At the DFT (PBEsol) level, a nanosheet of tungsten rhenium oxide (WReO$_6$) (+0.5% biaxial strain in its plane) shows a ΔE vs. the undeformed cell of 0.792 meV/atom and a mean in-plane 2D stress (positive = tensile) of 1.686 N/m.
At the PET-OMat-S (machine-learned potential) level, intermetallic Ti$_2$WAl$_5$ in No. 25 (+2% biaxial strain in the (001) plane, other dimensions held) shows a ΔE vs. the undeformed cell of 10.09 meV/atom and an average in-plane stress (σ$_{xx}$ + σ$_{yy}$)/2 (tensile > 0) of 4.913 GPa.
According to MACE-MPA-0 (machine-learned potential), zirconium nickel silicide (ZrNiSi$_2$) in No. 26 (+1.5% biaxial strain in the (100) plane, other dimensions held) has a ΔE vs. the undeformed cell of 7.415 meV/atom and an average in-plane stress (σ$_{xx}$ + σ$_{yy}$)/2 (tensile > 0) of 5.102 GPa.
According to CHGNet 0.3.0+D3(BJ) (machine-learned potential), Ce2ZrO6 in P-3m1 (+0.8% biaxial strain in the (0001) plane) has a ΔE vs. the undeformed cell of 1.364 meV/atom and an average in-plane stress (σ$_{xx}$ + σ$_{yy}$)/2 (tensile > 0) of 1.996 GPa.
At the MEAM (force field) level, CoCu2 in I4/mmm (+2.4% shear strain between [001] and [100]) shows a ΔE vs. the undeformed cell of 1.667 meV/atom and a shear stress component of 1.903 GPa.
According to PET-MAD-S 1.6 (machine-learned potential), orthorhombic barium indium oxide (-2.25% uniaxial strain along [100], other dimensions held) has a ΔE vs. the undeformed cell of 4.406 meV/atom and a uniaxial stress (tension positive) of -3.727 GPa.
According to SevenNet-l3i5 (machine-learned potential), O$_6$SbSr$_2$V in No. 6 (-2% uniaxial strain along [100]) has a ΔE vs. the undeformed cell of 1.939 meV/atom and a uniaxial stress (tension positive) of -1.832 GPa.
According to GFN1-xTB (tight binding), rock-salt silver monochloride (+2.25% shear strain between [110] and [001]) has a ΔE vs. the undeformed cell of 0.085 meV/atom and a shear stress component of 0.059 GPa.
According to rigid-ion Morse (force field), ferroelectric orthorhombic zirconium(IV) oxide (+2.25% uniaxial strain along [001], other dimensions held) has a ΔE vs. the undeformed cell of 8.696 meV/atom and a uniaxial stress (tension positive) of 10.72 GPa.
At the PET-OMat-S (machine-learned potential) level, potassium aluminium molybdate in No. 164 (-1.2% biaxial strain in the (0001) plane) shows a ΔE vs. the undeformed cell of 2.405 meV/atom and an average in-plane stress (σ$_{xx}$ + σ$_{yy}$)/2 (tensile > 0) of -1.931 GPa.
According to PET-MAD-S 1.6 (machine-learned potential), intermetallic Sr$_2$In$_2$AlPb in No. 156 (+2.4% uniaxial strain along [1-100]) (remark: doubtful: it relaxed to a cell whose proportions differ from the given one's by over 8%) has a ΔE vs. the undeformed cell of 2.034 meV/atom and a uniaxial stress (tension positive) of 0.588 GPa.
At the SevenNet-0 (machine-learned potential) level, MnRuPt3Ni3 in P4mm (+3% biaxial strain in the (001) plane, other dimensions held) (remark: doubtful: it relaxed to a cell whose proportions differ from the given one's by over 8%) shows a ΔE vs. the undeformed cell of 27.61 meV/atom and an average in-plane stress (σ$_{xx}$ + σ$_{yy}$)/2 (tensile > 0) of 10.78 GPa.
At the DFT (PBE) level, ilmenite zinc tin trioxide (+1.5% biaxial strain in the (0001) plane, other dimensions held) shows a ΔE vs. the undeformed cell of 6.179 meV/atom and an average in-plane stress (σ$_{xx}$ + σ$_{yy}$)/2 (tensile > 0) of 5.283 GPa.
At the DFT (PBEsol) level, villiaumite (sodium fluoride) (+1.5% biaxial strain in the (111) plane) shows a ΔE vs. the undeformed cell of 1.575 meV/atom and an average in-plane stress (σ$_{xx}$ + σ$_{yy}$)/2 (tensile > 0) of 1.329 GPa.
According to DFT (LDA), ClNRb$_4$ in No. 12 (-2.4% biaxial strain in the (001) plane) (remark: doubtful: it relaxed to a cell whose proportions differ from the given one's by over 8%) has a ΔE vs. the undeformed cell of 1.655 meV/atom and an average in-plane stress (σ$_{xx}$ + σ$_{yy}$)/2 (tensile > 0) of -0.297 GPa.
According to DFT (r2SCAN), tetragonal perovskite barium metatitanate (+1% uniaxial strain along [100]) has a ΔE vs. the undeformed cell of 0.865 meV/atom and a uniaxial stress (tension positive) of 2.206 GPa.
At the PET-OMat-S (machine-learned potential) level, C$_3$NbSi$_2$ in No. 156 (-2.4% biaxial strain in the (11-20) plane) shows a ΔE vs. the undeformed cell of 18.42 meV/atom and an average in-plane stress (σ$_{xx}$ + σ$_{yy}$)/2 (tensile > 0) of -10.56 GPa.
According to AM05, CdHg$_3$SeTe$_4$Zn in No. 8 (+0.8% biaxial strain in the (010) plane) has a ΔE vs. the undeformed cell of 0.948 meV/atom and an average in-plane stress (σ$_{xx}$ + σ$_{yy}$)/2 (tensile > 0) of 0.574 GPa.
According to SevenNet-0 (machine-learned potential), a nanosheet of GeSb$_2$SeTe$_3$ (+2% uniaxial strain along a shortest lattice vector) has a ΔE vs. the undeformed cell of 1.313 meV/atom and an in-plane uniaxial stress (+ tensile, − compressive) of 0.943 N/m.
According to PET-OMAD-S (machine-learned potential), CCOC in No. 139 (+1.2% biaxial strain in the (001) plane) has a ΔE vs. the undeformed cell of 2.691 meV/atom and an average in-plane stress (σ$_{xx}$ + σ$_{yy}$)/2 (tensile > 0) of 2.280 GPa.
At the DFT (r2SCAN) level, lead hafnium zirconium oxide (Pb$_2$HfZrO$_6$) in No. 107 (-1% biaxial strain in the (110) plane) shows a ΔE vs. the undeformed cell of 2.904 meV/atom and an average in-plane stress (σ$_{xx}$ + σ$_{yy}$)/2 (tensile > 0) of -3.060 GPa.
According to MACE-MPA-0 (machine-learned potential), tantalum niobium nitride (Ta$_2$NbN$_3$) in No. 8 (-0.8% biaxial strain in the (001) plane) has a ΔE vs. the undeformed cell of 2.626 meV/atom and an average in-plane stress (σ$_{xx}$ + σ$_{yy}$)/2 (tensile > 0) of -4.878 GPa.
At the DFT (PBE) level, hafnium titanium oxide (HfTi$_3$O$_8$) in No. 3 (+2.25% biaxial strain in the (001) plane, other dimensions held) (remark: doubtful) shows a ΔE vs. the undeformed cell of 13.47 meV/atom.
At the PET-OMAD-S (machine-learned potential) level, GeN$_8$Si$_5$ in No. 6 (-3% biaxial strain in the (010) plane) shows a ΔE vs. the undeformed cell of 30.76 meV/atom and an average in-plane stress (σ$_{xx}$ + σ$_{yy}$)/2 (tensile > 0) of -15.52 GPa.
At the Stillinger-Weber (force field) level, SSeZn$_2$ in No. 156 (-1% uniaxial strain along [11-20]) shows a ΔE vs. the undeformed cell of 0.605 meV/atom and a uniaxial stress (tension positive) of -0.919 GPa.
According to SevenNet-l3i5 (machine-learned potential), indium aluminum gallium nitride (In$_2$AlGaN$_4$) in No. 156 (-0.8% uniaxial strain along [11-20]) has a ΔE vs. the undeformed cell of 0.497 meV/atom and a uniaxial stress (tension positive) of -1.466 GPa.
According to PET-OMAD-S (machine-learned potential), GeSi5C2 in Pmm2 (-0.5% biaxial strain in the (001) plane) has a ΔE vs. the undeformed cell of 0.342 meV/atom and an average in-plane stress (σ$_{xx}$ + σ$_{yy}$)/2 (tensile > 0) of -0.776 GPa.
According to GFN1-xTB (tight binding), carbon in No. 166 (-1.6% biaxial strain in the (0001) plane) has a ΔE vs. the undeformed cell of 21.57 meV/atom and an average in-plane stress (σ$_{xx}$ + σ$_{yy}$)/2 (tensile > 0) of -25.75 GPa.
According to DFT (PBE), Li4Cl3Br in C2/m (-2.4% biaxial strain in the (010) plane) has a ΔE vs. the undeformed cell of 4.739 meV/atom and an average in-plane stress (σ$_{xx}$ + σ$_{yy}$)/2 (tensile > 0) of -1.817 GPa.
At the CHGNet 0.3.0 (machine-learned potential) level, ErNi2Si2 in I4/mmm (-1.5% biaxial strain in the (100) plane) shows a ΔE vs. the undeformed cell of 2.925 meV/atom and an average in-plane stress (σ$_{xx}$ + σ$_{yy}$)/2 (tensile > 0) of -2.109 GPa.
According to PET-MAD-S 1.6 (machine-learned potential), AuCu3Sn4 in Pmma (+2% biaxial strain in the (001) plane, other dimensions held) has a ΔE vs. the undeformed cell of 8.819 meV/atom and an average in-plane stress (σ$_{xx}$ + σ$_{yy}$)/2 (tensile > 0) of 3.391 GPa.
According to PET-OMat-S+D3(BJ) (machine-learned potential), β-trisilicon tetranitride (+2% biaxial strain in the (0001) plane, other dimensions held) has a ΔE vs. the undeformed cell of 14.90 meV/atom and an average in-plane stress (σ$_{xx}$ + σ$_{yy}$)/2 (tensile > 0) of 10.97 GPa.